First-principles data

When trigonal yttrium scandium sulfide (Y₂Sc₄S₉) (No. 165) is calculated with DFT (r2SCAN), the shear elastic modulus is 33.9 GPa, the modulus of elasticity is 89.6 GPa, the Poisson ratio (ν) is 0.32, the density is 3.17 g/cm³, the inverse volume compressibility is 82.4 GPa and the universal anisotropy factor AU is 0.16.
We ran DFT (r2SCAN) on hexagonal Hf₄C₂SbTe (No. 187) and found that its shear elastic modulus is 85.6 GPa, its modulus of elasticity is 216 GPa, its Poisson ratio (ν) is 0.26, its density is 11.7 g/cm³, its inverse volume compressibility is 153 GPa and its universal anisotropy factor AU is 0.44.
We ran DFT (r2SCAN) on trigonal CaSiTeO₆ (No. 149) and found that its shear elastic modulus is 70.9 GPa, its modulus of elasticity is 180 GPa, its Poisson ratio (ν) is 0.27, its density is 4.55 g/cm³, its inverse volume compressibility is 117 GPa and its universal anisotropy factor AU is 1.2.
When Cs4Bi2MnCl12 (R-3m) is calculated with r2SCAN+U+rVV10, the shear elastic modulus is 10.3 GPa, the modulus of elasticity is 26.5 GPa, the Poisson ratio (ν) is 0.28, the density is 4.01 g/cm³, the inverse volume compressibility is 20.3 GPa and the universal anisotropy factor AU is 0.00.
We ran r2SCAN+U on monoclinic iron vanadium oxide (Fe₂V₂O₇) (No. 12) and found that its shear elastic modulus is 33.9 GPa, its modulus of elasticity is 92.7 GPa, its Poisson ratio (ν) is 0.37, its density is 3.99 g/cm³, its inverse volume compressibility is 116 GPa and its universal anisotropy factor AU is 0.53.
When hexagonal titanium platinum phosphide (Ti₂PtP₂) (No. 194) is calculated with DFT (r2SCAN), the shear elastic modulus is 37.1 GPa, the modulus of elasticity is 103 GPa, the Poisson ratio (ν) is 0.39, the density is 7.44 g/cm³, the inverse volume compressibility is 148 GPa and the universal anisotropy factor AU is 3.2.
We ran DFT (r2SCAN) on trigonal intermetallic Ba₆Rh₂Pd (No. 162) and found that its shear elastic modulus is 8.6 GPa, its modulus of elasticity is 22.8 GPa, its Poisson ratio (ν) is 0.32, its density is 5.01 g/cm³, its inverse volume compressibility is 21.1 GPa and its universal anisotropy factor AU is 0.06.
When tetragonal magnesium hafnium palladium antimonide (MgHfPd₂Sb₂) (No. 122) is calculated with DFT (r2SCAN), the shear elastic modulus is 47.9 GPa, the modulus of elasticity is 125 GPa, the Poisson ratio (ν) is 0.31, the density is 8.66 g/cm³, the inverse volume compressibility is 109 GPa and the universal anisotropy factor AU is 0.28.
We ran r2SCAN+rVV10 on rhombohedral lanthanum zirconium antimonide (LaZrSb₂) (No. 166) and found that its shear elastic modulus is 40.0 GPa, its modulus of elasticity is 102 GPa, its Poisson ratio (ν) is 0.28, its density is 6.76 g/cm³, its inverse volume compressibility is 76.7 GPa and its universal anisotropy factor AU is 2.5.
We ran DFT (r2SCAN) on triclinic LiAlSi₂O₆·H₂O (No. 1) and found that its shear elastic modulus is 37.0 GPa, its modulus of elasticity is 91.5 GPa, its Poisson ratio (ν) is 0.24, its density is 2.30 g/cm³, its inverse volume compressibility is 56.8 GPa and its universal anisotropy factor AU is 0.41. Measurements on LiAlSi2O6·H2O (P1) find a density of 2.28 g/cm³ (bikitaite, calculated from X-ray cell).
We ran DFT (r2SCAN) on tetragonal intermetallic CaIn₅Ga (No. 123) and found that its shear elastic modulus is 11.8 GPa, its modulus of elasticity is 32.3 GPa, its Poisson ratio (ν) is 0.38, its density is 6.29 g/cm³, its inverse volume compressibility is 43.2 GPa and its universal anisotropy factor AU is 0.25.
We ran DFT (r2SCAN) on tetragonal calcium nickel rhodium germanide (Ca₂Ni₃RhGe₄) (No. 115) and found that its shear elastic modulus is 52.8 GPa, its modulus of elasticity is 137 GPa, its Poisson ratio (ν) is 0.30, its density is 6.59 g/cm³, its inverse volume compressibility is 113 GPa and its universal anisotropy factor AU is 0.27.
When orthorhombic Na₃BeAlSi₂O₈ (No. 18) is calculated with DFT (r2SCAN), the shear elastic modulus is 51.7 GPa, the modulus of elasticity is 128 GPa, the Poisson ratio (ν) is 0.23, the density is 2.69 g/cm³, the inverse volume compressibility is 80.0 GPa and the universal anisotropy factor AU is 0.41. In the lab, it shows a density of 2.4 g/cm³ (orthorhombic, single crystal, measured density).
We ran DFT (r2SCAN) on Ba2Ag4Zn3In (P-4m2) and found that its shear elastic modulus is 10.7 GPa, its modulus of elasticity is 30.1 GPa, its Poisson ratio (ν) is 0.40, its density is 6.98 g/cm³, its inverse volume compressibility is 50.7 GPa and its universal anisotropy factor AU is 3.9.
We ran r2SCAN+rVV10 on orthorhombic Ba₂MgAsP (No. 36) and found that its shear elastic modulus is 23.6 GPa, its modulus of elasticity is 59.2 GPa, its Poisson ratio (ν) is 0.25, its density is 4.32 g/cm³, its inverse volume compressibility is 40.0 GPa and its universal anisotropy factor AU is 0.44.
When tetragonal terbium disulfide (TbS₂) (No. 129) is calculated with DFT (r2SCAN), the shear elastic modulus is 48.4 GPa, the modulus of elasticity is 125 GPa, the Poisson ratio (ν) is 0.29, the density is 6.21 g/cm³, the inverse volume compressibility is 98.7 GPa and the universal anisotropy factor AU is 0.32.
When ZrPdGa5 (P4/mmm) is calculated with DFT (r2SCAN), the shear elastic modulus is 37.0 GPa, the modulus of elasticity is 99.4 GPa, the Poisson ratio (ν) is 0.34, the density is 7.50 g/cm³, the inverse volume compressibility is 105 GPa and the universal anisotropy factor AU is 0.27.
We ran DFT (r2SCAN) on TaV4Fe5 (P4/mmm) and found that its shear elastic modulus is 85.5 GPa, its modulus of elasticity is 210 GPa, its Poisson ratio (ν) is 0.23, its density is 8.48 g/cm³, its inverse volume compressibility is 127 GPa and its universal anisotropy factor AU is 0.03.
When antiperovskite tetramanganese nitride is calculated with DFT (r2SCAN), the shear elastic modulus is 91.3 GPa, the modulus of elasticity is 224 GPa, the Poisson ratio (ν) is 0.23, the density is 6.19 g/cm³, the inverse volume compressibility is 136 GPa and the universal anisotropy factor AU is 0.13. In experiments on Mn4N (Pm-3m), the density is 6.789 g/cm³ (X-ray density).
We ran DFT (r2SCAN) on tetragonal intermetallic ScAg₄Zn₅ (No. 123) and found that its shear elastic modulus is 33.2 GPa, its modulus of elasticity is 89.7 GPa, its Poisson ratio (ν) is 0.35, its density is 8.30 g/cm³, its inverse volume compressibility is 100 GPa and its universal anisotropy factor AU is 4.0.
When RbLiBr2 (Cmcm) is calculated with r2SCAN+rVV10, the shear elastic modulus is 7.9 GPa, the modulus of elasticity is 20.7 GPa, the Poisson ratio (ν) is 0.31, the density is 3.42 g/cm³, the inverse volume compressibility is 18.3 GPa and the universal anisotropy factor AU is 2.3.
When trigonal lanthanum cobalt scandium oxide (La₃Co₂ScO₉) (No. 164) is calculated with r2SCAN+U, the shear elastic modulus is 119 GPa, the modulus of elasticity is 297 GPa, the Poisson ratio (ν) is 0.25, the density is 6.92 g/cm³, the inverse volume compressibility is 194 GPa and the universal anisotropy factor AU is 0.24.
We ran DFT (r2SCAN) on Ca2Ni21B6 (Fm-3m) and found that its shear elastic modulus is 82.5 GPa, its modulus of elasticity is 218 GPa, its Poisson ratio (ν) is 0.32, its density is 7.77 g/cm³, its inverse volume compressibility is 201 GPa and its universal anisotropy factor AU is 0.02.
When Sc8Fe2Ag (Imm2) is calculated with DFT (r2SCAN), the shear elastic modulus is 28.0 GPa, the modulus of elasticity is 73.6 GPa, the Poisson ratio (ν) is 0.31, the density is 4.19 g/cm³, the inverse volume compressibility is 65.7 GPa and the universal anisotropy factor AU is 0.57.